Calculated properties

Compound	Symmetry	System	Theory	Shear modulus (Hill average) [GPa]	Young's modulus (Hill average) [GPa]	Poisson's ratio (Hill average)	Longitudinal speed of sound in a polycrystal [km/s]	Transverse speed of sound in a polycrystal [km/s]	Elastic Debye temperature [K]
Fe2Ni5Pd5	Pmma, #51	2 + 2 superlattice	EAM (force field)	47.67	130.0	0.363	4.675	2.168	310.9
ordered ReAl0.5Ga0.5Si	P21/m, #11	2 + 2 superlattice	PET-OMAD-S (machine-learned potential)	145.1	351.3	0.210	6.058	3.669	507.2